Calculated properties

1. NaAgH2O2 (Pm): PBE (remark: doubtful: it includes the strain energy of another functional's geometry) ΔH$_f$ -0.8 eV atom⁻¹
2. HfMoCN (R3m): BLYP ΔH$_f$ -0.8 eV atom⁻¹
3. GaB$_3$N$_2$P$_2$ (Pmm2): r2SCAN (remark: doubtful: it includes the strain energy of another functional's geometry) ΔH$_f$ -0.1 eV atom⁻¹
4. Zn6S4SeTe (P3m1): PBEsol+D3(BJ) (remark: doubtful: it includes the strain energy of another functional's geometry) ΔH$_f$ -0.7 eV atom⁻¹
5. Y$_2$CrB$_6$C$_4$ (Pbam): PBE ΔH$_f$ 0.0 eV atom⁻¹
6. Zr$_3$Nb$_2$N$_5$ (R-3m): rev-vdW-DF2 (remark: doubtful: it includes the strain energy of another functional's geometry) ΔH$_f$ -1.7 eV atom⁻¹
7. CGe$_2$Si$_7$ (R3m): LAK (remark: doubtful: it includes the strain energy of another functional's geometry) ΔH$_f$ 0.3 eV atom⁻¹
8. Y2NiRuO6 (P21/c): PBE+U ΔH$_f$ -2.7 eV atom⁻¹
9. VNbO4 (Cmmm): LDA ΔH$_f$ -3.0 eV atom⁻¹
10. Mo2GeSi3 (Amm2): SevenNet-0 (machine-learned potential) ΔH$_f$ -0.5 eV atom⁻¹
11. GaAl$_7$N$_8$ (P4/mmm): PET-OMat-S (machine-learned potential) ΔH$_f$ -1.1 eV atom⁻¹
12. Ti$_2$Fe$_{12}$Ni$_9$Si$_6$ (Fm-3m): PBE ΔH$_f$ -0.2 eV atom⁻¹
13. Ba$_2$TiSnO$_6$ (P4/mmm): PBEsol ΔH$_f$ -2.7 eV atom⁻¹
14. HfZrNiP (Pm): MACE-MPA-0 (machine-learned potential) ΔH$_f$ -1.0 eV atom⁻¹
15. hexagonal GeSb$_4$Te$_7$ (P-3m1): optB88-vdW ΔH$_f$ -0.1 eV atom⁻¹ [expt.: formation enthalpy = -135.32 kJ/mol (layered tetradymite-like, 298 K, silver-saturated, extrapolated from 455-505 K, EMF of galvanic cells)]
16. Ga$_3$AlNAs$_3$ (Pm): LDA (remark: doubtful: it includes the strain energy of another functional's geometry) ΔH$_f$ -0.4 eV atom⁻¹
17. Au$_3$Sn$_2$Sb$_2$ (Cm): PET-OMat-S (machine-learned potential) ΔH$_f$ -0.1 eV atom⁻¹
18. SnWO$_5$ (I4mm): PBE ΔH$_f$ -1.6 eV atom⁻¹
19. Pt$_2$IrAg (C2/m): SevenNet-l3i5 (machine-learned potential) ΔH$_f$ 0.2 eV atom⁻¹
20. GaAlNAs (Cm), ordered, space group Cm, 58% unlike pairs: TPSS (remark: doubtful: it includes the strain energy of another functional's geometry) ΔH$_f$ -0.5 eV atom⁻¹
21. Ti$_4$S$_7$Se (R3m): PBEsol ΔH$_f$ -1.3 eV atom⁻¹
22. TaTi$_3$Si$_2$Ge$_2$ (Pmmm): BLYP ΔH$_f$ -0.2 eV atom⁻¹
23. RbAg$_2$FeO$_3$ (Pnma): PBE+U ΔH$_f$ -1.0 eV atom⁻¹
24. Ba$_3$SiSe (P3m1): vdW-DF-cx ΔH$_f$ -0.9 eV atom⁻¹